Simulation summary

monoclinic HfO$_2$, $\mathrm{F_{O}}$-$\mathrm{Zr_{Hf}}$ complex, most stable geometry for each charge state / HSE06 hybrid DFT (remark: the supercell may bias an open shell's anisotropy; not checked against measurements) / biaxial strain coefficient of the formation energy, (001) plane, tensile strain positive, charge state q = 0: -33 meV/% / slope of defect formation energy vs. axial tensile strain, uniaxial stress in the [100] direction, q = 0: -31 meV/%
alpha-quartz SiO$_2$ (P3$_2$21), $\mathrm{Al_{Si}}$-$\mathrm{F_{i}}$ complex, most stable geometry for each charge state / HSE06 hybrid DFT (remark: the supercell may bias an open shell's anisotropy; not checked against measurements) / change in formation energy per unit tensile biaxial strain in the (001) plane for charge state -1 with the Fermi level at the valence band maximum: -165 meV/% / dE_f/dε for uniaxial stress ∥ [100] (ε > 0 in tension, q = -1, E$_F$ = E$_{VBM}$, min. over orientations): -88 meV/% / maximum strain derivative of the defect formation energy over orientations, uniaxial tension along [100], charge state -1, Fermi level at the VBM: -73 meV/%